Formula & Method & Remark & Thermochemical reaction threshold ΔE(0 K) [eV] \\
\hline
gas-phase dissociative electron attachment e⁻ + Nb(SiMe3)F4 → NbF4 + SiMe3⁻ & PBE0-D3(BJ)//ωB97X-D3(BJ) & not checked against measurements & 1.23 \\
the gas-phase dissociative electron attachment e⁻ + Nb(O)HEt2 → NbHEt2 + O⁻ & B2GP-PLYP-D3(BJ)//ωB97X-D3(BJ) & not checked against measurements & 6.63 \\
gas-phase dissociative ionization e⁻ + P(iPr)3 → P(iPr)2⁺ + iPr + 2 e⁻ & r²SCAN-D4//ωB97X-D3(BJ) & not checked against measurements & 9.58 \\
gas-phase dissociative electron attachment e⁻ + SbH(NEtMe)2 → Sb(NEtMe)2⁻ + H & r²SCAN-D4//ωB97X-D3(BJ) & not checked against measurements & 1.59 \\
gas-phase dissociative electron attachment e⁻ + Zr(OMe)3(OSiMe3) → Zr(OMe)2(OSiMe3)⁻ + OCH3 & B2GP-PLYP-D3(BJ)//ωB97X-D3(BJ) & not checked against measurements & 4.56 \\
the gas-phase ion-pair formation e⁻ + Cr(CO)4(PH3) → Cr(CO)3(PH3)⁻ + CO⁺ + e⁻ & ωB97M-V//ωB97X-D3(BJ) & not checked against measurements & 14.72 \\
gas-phase dissociative ionization e⁻ + SbMe2Ph → SbMe2⁺ + Ph + 2 e⁻ & r²SCAN-D4//ωB97X-D3(BJ) & not checked against measurements & 10.31 \\
gas-phase dissociative ionization e⁻ + CrO2(OH)(OtBu) → CrO2(OtBu) + OH⁺ + 2 e⁻ & PBE0-D3(BJ)//ωB97X-D3(BJ) & not checked against measurements; the double hybrid and the other functionals disagree & 16.24 \\